{"compound": "AlN(0001) with 75% of the surface Al atoms bearing NH2 and 25% bearing NH3", "system": "reaction N-H* + Ru(EtCp)(dmpd) → N-Ru(EtCp)* + Hdmpd (Ru(EtCp)(dmpd) = (2,4-dimethylpentadienyl)(ethylcyclopentadienyl)ruthenium), A = 1.00 nm² per cell", "method": "r²SCAN+rVV10", "remark": "not checked against measurements; the polar slab has an unscreened field", "reaction energy (from the separated reactants to the separated products) [eV]": 0.39}
{"compound": "ML GeSe (structure type: SnS)", "system": "at +4% strain along the zigzag axis with the other axis held, uniform polarization reversal at fixed lattice", "method": "GGA-PBEsol", "remark": "not checked against measurements", "switching barrier [meV per 4-atom cell]": 2.06}
{"compound": "CCC adspecies on the Al termination of CuAl2(001) (theta phase)", "method": "rev-vdW-DF2", "remark": "the surface itself rearranges", "shortest bond from adsorbate C to surface Al [Å]": 1.99, "C-C bond length within the adsorbate [Å]": 1.32}
{"compound": "rutile-phase TiO2", "system": "(111) film, +1% epitaxial strain, C2 phase, parent rutile axes a ≤ b", "method": "GGA-PBEsol", "remark": "not checked against measurements", "lattice constant a [Å]": 4.625, "lattice constant b [Å]": 4.625, "lattice constant c [Å]": 2.939, "volume per formula unit [Å³]": 31.43, "largest deviation of a cell angle from 90° [degrees]": 0.6}
{"compound": "tetragonal WSi2", "space_group": "I4/mmm, tetragonal", "system": "ruthenium diffusion by exchange with a vacancy, replacing tungsten, with a tungsten-site vacancy as its partner", "method": "RPBE on r²SCAN geometries", "remark": "the same calculation in r2SCAN missed its lab check; may not be converged with the cell's size; an upper bound", "activation energy of diffusion at a fixed vacancy concentration [eV]": 6.19}
{"compound": "orthorhombic NaTl", "space_group": "Cmcm, orthorhombic", "system": "r2SCAN-relaxed structure, c < b < a", "method": "HSE06 + Boltzmann transport with a constant mean free path", "remark": "not checked against measurements", "transverse orbital magnetoresistance Δρ/ρ (averaged over three axes, with field times mean free path at 100 T nm) [%]": 4.6, "transverse orbital magnetoresistance Δρ/ρ (averaged over three axes, with field times mean free path at 1000 T nm) [%]": 88, "longitudinal orbital magnetoresistance Δρ/ρ (averaged over three axes, with field times mean free path at 100 T nm) [%]": 2.0, "longitudinal orbital magnetoresistance Δρ/ρ (averaged over three axes, with field times mean free path at 1000 T nm) [%]": 25}
{"compound": "dissociation step MoO(HCl)(NH2)(ad) → MoO(NH2)(ad) + HCl(ad) on β-Mo2N(001) with mixed Mo/N termination", "method": "harmonic transition-state theory on r²SCAN+rVV10//rev-vdW-DF2", "remark": "the same calculation in rev-vdW-DF2 missed its lab check on barriers; only an estimate, as no saddle converged", "log10 of the backward rate constant in s⁻¹ (300 °C, per site at unit coverages)": 4.4}
{"compound": "orthorhombic Hf0.5Zr0.5O2(100)/amorphous SiO2 stack", "system": "O atom (bonded to 2 Hf at 2.02 to 2.37 Å and 1 Zr at 2.05 Å; 4.2 Å from the defect's centre; 2.9 Å into the orthorhombic Hf0.5Zr0.5O2 from the interface) at interstitial H (charge -1; 4.1 Å into the orthorhombic Hf0.5Zr0.5O2 from the interface) in a stack", "method": "HSE06 ΔSCF", "remark": "atoms' shifts narrowly missed their lab check; one small model of the interface; the alloy is an ordered stand-in", "core-level O 1s binding-energy shift (relative to the same atom without the defect) [eV]": -0.06}
{"compound": "a-SiCN:H with 39 at.% H (modeled as Si36N22C28H54)", "system": "reaction Si-N + H2 → Si-H + H-N of one molecule with one Si-N bond, single representative site, Si-N length 1.73 Å, attacked Si coordination 2 N + 2 C, leaving N coordination 1 H + 2 Si, angles at N of 121 and 123 deg to the bond", "method": "rev-vdW-DF2 on r²SCAN+rVV10 geometries", "remark": "the same calculation in r2SCAN+rVV10 missed its lab check on reaction energies; the glass is a bond-switching model", "reaction energy (from the free gas and the empty glass, negative if favourable) [eV]": 1.12}
{"compound": "amorphous In-Ga-Zn oxide (In:Ga:Zn = 1:1:2)", "system": "O atom (bonded to 2 In and 2 Zn; 3.69 Å from the defect) at interstitial H (charge +1; as a hydroxyl; nearest metals Zn at 2.3 Å, In at 2.6 Å, In at 2.8 Å, Ga at 2.8 Å and Zn at 3.3 Å)", "method": "r²SCAN", "remark": "such values missed their lab check; a learned potential made the glass; the sign means little, as η is near 1", "quadrupole coupling C_Q of ¹⁷O [MHz]": -1.87, "field-gradient asymmetry η": 0.98}
{"compound": "the gas-phase ion-pair formation e⁻ + MoSF3 → MoF3⁺ + S⁻ + e⁻", "method": "PBE0-D3(BJ)//ωB97X-D3(BJ)", "remark": "not checked against measurements", "thermochemical threshold energy at 0 K [eV]": 11.24}
{"compound": "isolated system of one neutral carbon atom and one neutral silicon atom", "system": "lowest state found, E(AB) − E(A) − E(B)", "method": "scalar-relativistic MP2", "remark": "not checked against measurements", "interaction energy (1.5 Å apart) [eV]": -3.149}
{"compound": "otherwise H-covered Si(001)-(2×1) with an in-plane strain of −3.0%", "system": "reaction Cl* + H* → HCl(g) (recombinative desorption) at neighbouring atoms of two dimers in one row (Si-Cl and Si-H), A = 2.22 nm² per surface cell", "method": "HSE06-D3(BJ)//r²SCAN+rVV10", "remark": "not checked against measurements; a state with two lone dangling bonds may have a lower, spin-polarized form", "reaction energy (to the separated products) [eV]": 3.20, "reaction energy (to the adsorbed products, before desorption) [eV]": 3.01, "desorption energy of the gaseous product [eV]": 0.19}
{"compound": "hexagonal Al5W", "space_group": "P6322, hexagonal", "system": "random substitution of aluminum by tungsten, 8% of Al sites, equivalent to 6.2 per 100 total lattice sites, no thermal vibrations, isotropic average", "method": "LDA + Kubo-Greenwood on PBEsol geometries", "remark": "not checked against measurements", "residual resistivity [μΩ cm]": 239, "residual resistivity per defect concentration [μΩ cm per % of sites]": 38}
{"compound": "baddeleyite-type HfO2", "system": "tantalum in an interstitial position, N↑ − N↓ equivalent to 1 μB at q = +2 and 0 μB at q = +1", "method": "DD-r²SCAN", "remark": "such values missed their lab check", "vertical emission energy if radiative (electron capture at charge +2) [eV]": 1.13, "vertical photoionization energy (electron release from charge +1) [eV]": 2.69}
{"compound": "wurtzite ZnO with Be on 8.33% of the cation sites", "system": "(0001) film at -3% biaxial strain, one quasi-random Zn44Be4O48 cell", "method": "r²SCAN", "remark": "not checked against measurements", "longitudinal sound speed along c at open circuit [km/s]": 7.20}
{"compound": "amorphous Si3N4 with 4.3 NH2 and 4.3 NH per nm²", "system": "bis(ethylcyclopentadienyl)ruthenium adsorbed on a full inhibitor layer of benzotriazole (bound by benzotriazole + NH2* → C6H4N3* + NH3; 3.4 per nm²), less one molecule per cell,, 1.16 nm² cell", "method": "transition-state theory on rev-vdW-DF2//r²SCAN+rVV10", "remark": "not checked against measurements; one patch of a glass that a learned potential made; the slab has a lower form; with estimated vibrations", "Arrhenius activation energy of molecular desorption (250 °C) [eV]": 0.83, "log10 of the rate constant of molecular desorption in s⁻¹ (150 °C)": 8.3, "log10 of the rate constant of molecular desorption in s⁻¹ (250 °C)": 10.3, "log10 of the rate constant of molecular desorption in s⁻¹ (350 °C)": 11.5}
{"compound": "gaseous Ta(NMe2)2", "system": "name: bis(dimethylamido)tantalum", "method": "r²SCAN-D4//ωB97X-D3(BJ)", "electronic energy of the quartet relative to the doublet [eV]": 0.04}
{"compound": "B1 MgO", "system": "hydrogen in an interstitial position next to a vacant magnesium site, charge -1, C4v symmetry, local vibrational mode: the highest of 2, mainly a stretch of O-H", "method": "RPBE at r²SCAN's lattice", "harmonic wavenumber [cm-1]": 3393}
{"compound": "isolated system of one neutral nitrogen atom and one neutral sodium atom", "system": "stationary Na atom bombarded by N at the stated lab energy, classical treatment, repulsive wall only, lowest state found", "method": "scalar-relativistic r²SCAN", "remark": "not checked against measurements", "nuclear stopping cross section (at 161 eV) [eV Å²]": 121, "nuclear stopping cross section (at 483 eV) [eV Å²]": 188, "nuclear stopping cross section (at 1609 eV) [eV Å²]": 264, "nuclear stopping cross section (at 4828 eV) [eV Å²]": 280}
{"compound": "SF6 adsorbed on Ru(0001), with a quarter layer of O in hcp hollows (2×2)", "system": "coverage 0.99 per nm², reacted: split into SF3 (unbound) and 3 × F (on Ru), 3 S-F bonds opened", "method": "vdW-DF2", "remark": "not checked against measurements; other products may be lower", "reactive adsorption energy from the gas (negative if exothermic) [eV]": -3.08}
{"compound": "SiMe3(NHSiMe3) adsorbed on amorphous SiO2 with 4.1 OH per nm²", "system": "coverage 0.69 per nm², intact", "method": "r²SCAN+rVV10", "remark": "one small patch, and a learned potential made the glass; the surface is metastable, as it has a lower form", "net Bader charge on the adsorbate [e]": 0.10, "vacuum level shift on adsorption [eV]": -0.28}
{"compound": "bare Cu(111) surface", "system": "tetrakis(dimethylamido)hafnium adsorbed on a full inhibitor layer of butylphosphonic acid (bound by BuPO3H2 → PC4H10O3* + ½ H2; 5.4 per nm²), less one molecule per cell,, A = 1.48 nm² per cell", "method": "r²SCAN+rVV10", "remark": "not checked against measurements; the reference layer relaxed to a lower form", "molecular adsorption energy (negative if bound) [eV]": -0.55}
{"compound": "P in place of one Al atom 2.7 Å below the Al-terminated γ-TiAl(110) surface", "system": "indices of the four-atom cell", "method": "RPBE on rescaled rev-vdW-DF2 geometries", "remark": "the same calculation in rev-vdW-DF2 missed its lab check on pure metals", "substitution energy (P taken from gaseous PH3 minus 3/2 H2, Al returned to solid Al) [eV]": -0.08, "segregation energy (from the like site 5.5 Å deep, negative if this site is favored) [eV]": 0.09}